Er$_{3}$B$_{5}$O$_{12}$ in #53; r2SCAN; splitting of the top two valence bands: 0.00 eV
Cs$_{3}$NaHg$_{2}$Cl$_{8}$ (cesium sodium mercury chloride) in #164; r²SCAN+rVV10; splitting of the top two valence bands: 0.00 eV
SmBi$_{2}$O$_{4}$Br in #123; r2SCAN; splitting of the top two valence bands: 0.63 eV
C17H10Br2F2N6 in P21/m; r²SCAN+rVV10; splitting of the top two valence bands: 0.00 eV
YNbON$_{2}$ in #1; r2SCAN; splitting of the top two valence bands: 0.09 eV
Li2SnTeO6 in Pnn2; r2SCAN; splitting of the top two valence bands: 0.10 eV
rhombohedral AuCs3Te2 in R-3c; r²SCAN+rVV10; splitting of the top two valence bands: 0.00 eV
C$_{31}$H$_{32}$BrN$_{3}$O$_{3}$ in #1; r²SCAN+rVV10; splitting of the top two valence bands: 0.04 eV
Hg3TeO6 in Ia-3; r2SCAN; splitting of the top two valence bands: 0.00 eV
Sb$_{5}$O$_{7}$I in #190; r²SCAN+rVV10; splitting of the top two valence bands: 0.14 eV
Sr$_{2}$SnSbP in #11; r²SCAN+rVV10; splitting of the top two valence bands: 0.42 eV
Li2Sr5Cl12 in C2/m; r²SCAN+rVV10; splitting of the top two valence bands: 0.00 eV
K$_{2}$SnI$_{4}$ (potassium tin iodide) in #65; r²SCAN+rVV10; splitting of the top two valence bands: 0.91 eV
C8H11BF4N6O2 in P-1; r²SCAN+rVV10; splitting of the top two valence bands: 0.16 eV
C$_{19}$H$_{16}$O in #9; r²SCAN+rVV10; splitting of the top two valence bands: 0.00 eV
K$_{3}$TaSe$_{4}$ (potassium tantalum selenide) in #62; r²SCAN+rVV10; splitting of the top two valence bands: 0.09 eV
SmBiO$_{4}$ (samarium bismuth oxide) in #15; r2SCAN; splitting of the top two valence bands: 0.10 eV
RbTlGeO2S in P-1; r2SCAN; splitting of the top two valence bands: 0.18 eV
RbNaLi6Si2O8 in C2/m; r2SCAN; splitting of the top two valence bands: 0.04 eV
AgRhS2 in R-3m; r2SCAN; splitting of the top two valence bands: 0.02 eV
defect chalcopyrite ZnGa2Se4 in I-4; r2SCAN; splitting of the top two valence bands: 0.00 eV
(C$_{6}$H$_{6}$O$_{2}$)(C$_{10}$H$_{2}$N$_{4}$) in #2; r²SCAN+rVV10; splitting of the top two valence bands: 1.38 eV
sulvanite-type Cu$_{3}$NbTe$_{4}$; r²SCAN+rVV10; splitting of the top two valence bands: 0.00 eV
SrP$_{6}$N$_{12}$H$_{4}$ in #42; r2SCAN; splitting of the top two valence bands: 0.01 eV
Ga$_{2}$TeS$_{2}$ in #9; r²SCAN+rVV10; splitting of the top two valence bands: 0.27 eV
BiGaV2O8 in P-3m1; r2SCAN; splitting of the top two valence bands: 0.32 eV
Ag$_{2}$BeSiS$_{4}$ in #82; r2SCAN; splitting of the top two valence bands: 0.25 eV
khibinskite (K$_{2}$ZrSi$_{2}$O$_{7}$); r2SCAN; splitting of the top two valence bands: 0.00 eV
Cs$_{2}$Rb$_{2}$P$_{2}$O$_{7}$ in #12; r2SCAN; splitting of the top two valence bands: 0.02 eV
K$_{3}$ErY$_{2}$Se$_{6}$ (potassium erbium yttrium selenide) in #12; r²SCAN+rVV10; splitting of the top two valence bands: 0.00 eV
NaHoP$_{4}$O$_{12}$ in #14; r2SCAN; splitting of the top two valence bands: 0.00 eV
C30H22N6 in P-1; r²SCAN+rVV10; splitting of the top two valence bands: 0.96 eV